tungsten (space group No. 229), [01-1] step (for a miscut toward (111)) on the (211) surface, 1 ML high, unreconstructed
functional: r²SCAN+rVV10 on rescaled PBEsol geometries
remark: not checked against measurements; not converged with the slab's thickness or the k-mesh; run without spin, though a magnetic state lies lower; not resolved from the numerical error
prefactor A of the repulsive energy per unit length A/w² between steps a distance w apart: -703 meV Å